First-principles data

- half-Heusler TiCoSn: optB88-vdW spin moment of Ti 0.26 μB, spin moment of Co 0.32 μB
- half-Heusler TiCoSb (F-43m): r2SCAN0 spin moment of Ti 1.14 μB, spin moment of Co 1.57 μB
- trigonal TiBr2 (titanium dibromide) (P-3m1): r2SCAN0 spin moment of Ti 1.64 μB
- triclinic Ti4O7 (tetratitanium heptoxide) (P-1): r2SCAN+U spin moment of Ti 0.61 μB
- hexagonal Ti2Ga (P6_3/mmc): revPBE+D3 spin moment of Ti 0.00 μB
- Ti5Si3 (P63/mcm): r2SCAN-L spin moment of Ti 0.00 μB
- hexagonal Ti5Ge3 (P6_3/mcm): r2SCAN+D3 spin moment of Ti 0.00 μB
- B19 TiPd (Pmma): RPBE spin moment of Ti 0.00 μB
- TiOBr (Pmmn): vdW-DF3-opt2 spin moment of Ti 0.00 μB
- tetragonal TiAu2 (I4/mmm): rev-vdW-DF2 spin moment of Ti 0.41 μB
- CdI2-type titanium dichloride: AM05 (remark: it relaxed far from the starting structure) spin moment of Ti 0.00 μB
- half-Heusler TiNiSb: PBE spin moment of Ti 0.00 μB
- orthorhombic TiOCl (titanium(III) oxychloride) (Pmmn): revPBE (remark: it relaxed far from the starting structure) spin moment of Ti 0.29 μB
- corundum-type titanium sesquioxide: vdW-DF-cx spin moment of Ti 0.00 μB
- tetragonal Na2Ti2As2O (I4/mmm): r2SCAN+rVV10 spin moment of Ti 0.47 μB
- perovskite YTiO3 (Pnma): vdW-DF3-opt2 spin moment of Ti 0.62 μB; vs lab value: ordered moment 0.77 μB (powder, for Ti, low temperature, neutron diffraction)